ordered Al$_{0.5}$Ga$_{0.5}$ [Pm$\bar{3}$m, No. 221] was studied in MGGAC, where its density of states within about 0.2 eV of the Fermi level equals 0.382 states/eV per atom and its mean Fermi velocity equals 17.12 10⁵ m/s.

Within r²SCAN, MgHf$_4$TiNi$_6$ [Imm2, No. 44] (biaxially strained by -1% in the (001) plane) is found to have a longest distance from Ni to its first shell of neighbours of 3.151 Å and a strain normal to the (001) plane of 1.206 %.